La6YS8 (I4/mmm) | r2SCAN+SOC | electronic density of states near the Fermi level (within about 0.4 eV) 0.448 states/eV per atom
TaPt8 (I4/mmm), (1 1 0) slab, 5.9 Å slab | HSE06 | workfunction 5.47 eV
Hg2ZnSTe2 (I-4m2) | PET-OMAD-S+D3(BJ) (machine-learned potential) | elastic stiffness coefficient c44 19.98 GPa | Poisson's ratio (Voigt–Reuss–Hill average) 0.375 | polycrystalline longitudinal elastic wave velocity vl 3.149 km/s | S-wave velocity of the polycrystalline material 1.410 km/s | θD^el 155.7 K
K2NiF4-type Ca2SiO4, magnesium-on-calcium substitution (Mg(Ca)), substituted fraction x = 1/10 | r²SCAN | substitution energy E_sub 1.99 eV
LaYInGa (P4mm), (1 1 0) slab, 5.2 Å slab | r2SCAN+SOC | electronic density of states near the Fermi level (within about 0.2 eV) 0.842 states/eV per atom
HfZr2S3Te3 (P1), nanosheet, 3 ML | HSE06+D3(BJ) (remark: doubtful) | electron affinity (EA) 4.96 eV
SrAlSi2 (P-3m1), tin-on-aluminum substitution (Sn(Al)), 12.5% Sn substitution | HSE06 | electronic density of states near the Fermi level (within about 0.4 eV) 0.142 states/eV per atom
Li3CuCl4 (R3m), (11-20) slab, 9.5 Å slab | HSE06 | surface energy per unit area 0.19 J/m2
GaAl2PSb2 (Imm2), (1 0 0) slab, 10.5 Å slab | vdW-DF2 | electron affinity (EA) 4.12 eV
W2MoSe2Te4 (P3m1), neutral Mo vacancy, 36-atom cell | r2SCAN+rVV10 | mean radial shift ⟨Δr⟩ of the defect's first neighbours (negative if inward) -0.083 Å | largest displacement of a host atom 0.104 Å
AuBi2Sb (R-3m) | optB86b-vdW | electronic density of states near the Fermi level (within about 0.2 eV) 0.478 states/eV per atom | average vF 11.71 10⁵ m/s
HgGaAlS3Se (P1), antimony-on-mercury substitution (Sb(Hg)), substituted fraction x = 1/5 | HSE06 | calculated HOMO-LUMO gap 1.044 eV | cell spin magnetic moment 1 Bohr magnetons | maximum site-projected spin moment 0.318 Bohr magnetons
Mg3Pb5S8 (Amm2), bismuth-on-magnesium substitution (Bi(Mg)) (site 1 of 2), substituted fraction x = 1/6 | mBEEF (remark: doubtful: it includes the strain energy of another functional's geometry) | substitution energy E_sub 3.38 eV
La6Ru2Zn (C2/m), (0 1 0) slab, 10.5 Å slab | BEEF-vdW | workfunction 3.10 eV
LaAgOSe (P4/nmm) | HSE06 | calculated band gap 2.16 eV
Ta4Pt4AlIn3 (P-43m) | HSE06 | electron band mass 0.77 m₀
TiMnFePt (F-43m), neutral platinum on the iron site (Pt(Fe)), periodic cell with 32 atoms | PBEsol | mean radial shift ⟨Δr⟩ of the defect's first neighbours (negative if inward) 0.059 Å | largest displacement of a host atom 0.062 Å
Ca2VO3 (C2/m), chromium-on-vanadium substitution (Cr(V)), substituted fraction x = 1/8 | r²SCAN | cell spin magnetic moment 1 Bohr magnetons | maximum site-projected spin moment 3.325 Bohr magnetons
V2PdNi (Cmmm) | LDA | electronic density of states near the Fermi level (within about 0.4 eV) 0.988 states/eV per atom
SrCaCuGe2Si (Fmmm), neutral calcium on the strontium site (Ca(Sr)), pure-element reservoirs, 24-atom supercell | PBEsol | E_form 0.07 eV
Li2ZnSiSeSTe2 (P1) | SOGGA | volume 23.5 Å³/atom
tetragonal SrTiO3 (I4/mcm), scandium-on-titanium substitution (Sc(Ti)), substituted fraction x = 1/8 | r²SCAN (remark: doubtful: the moment doesn't fit the electron count, so bands are partly filled on this k-mesh) | cell spin magnetic moment 0.627 Bohr magnetons | maximum site-projected spin moment 0.036 Bohr magnetons
NbMo4 (Fmmm), (0 1 0) slab, 9.0 Å slab | LDA | electronic density of states near the Fermi level (within about 0.2 eV) 0.876 states/eV per atom
Zr2TiGe2 (P4/mbm) | r²SCAN | unit-cell parameter a 6.966 Å | c-axis length 3.802 Å
TaNbSnO6 (Cm) | r²SCAN | ΔHf -2.62 eV atom⁻¹
CuGaSn (R-3m) | r²SCAN | electronic density of states near the Fermi level (within about 0.2 eV) 0.343 states/eV per atom
Ca2ZnGa4Al3 (C222), gold-on-gallium substitution (Au(Ga)) (site 2 of 3), substituted fraction x = 1/12 | SG4 | electronic density of states near the Fermi level (within about 0.4 eV) 0.235 states/eV per atom
TiMo8 (C2/m), (010) surface, 4.4 Å film | r²SCAN | surface energy per unit area 2.90 J/m2
RhPd12Ag3 (P4/mmm), neutral palladium vacancy defect (Vac(Pd)) (site 4 of 5), pure-element reservoirs, 32-atom supercell | r²SCAN | E_form 1.31 eV
TiNb2Ru3 (P4/mmm), (110) surface, 8.6 Å film | r²SCAN | surface energy per unit area 2.38 J/m2
La2NiRuO6 (P2_1/c) | PBE0 | calculated HOMO-LUMO gap 2.558 eV | maximum site-projected spin moment 1.737 Bohr magnetons
InAl3P2Sb2 (R3m), (11-20) slab, 10.5 Å slab | PBEsol+D3 (remark: doubtful: it includes the strain energy of another functional's geometry) | surface energy per unit area 0.78 J/m2